Computed values

orthorhombic AlGa2As3 (space group No. 21) | DFT-r2SCAN | lattice parameter a 5.672 Å | unit-cell edge length b 17.02 Å | length of lattice vector c 5.670 Å | mass per unit volume 4.748 g/cm3 | mean NN distance 2.455 Å